ωB97X-V gives the reactant complex of the gas-phase abstraction Ru(C6H6)(chd) + O → Ru(cyclo[CH2CHCHCHCHCH])(C6H6) + OH (triplet; chd: 1,3-cyclohexadiene) a length of the additional Ru-O bond between the two reactants of 1.72 Å, a Mayer bond order (MBO) of the additional Ru–O bond linking the reactants of 1.66, a sum of Hirshfeld atomic charges Σq over the fragment from reactant 1 of 0.43 e and a N<sub>α</sub> − N<sub>β</sub> on the first reactant fragment of 1.51.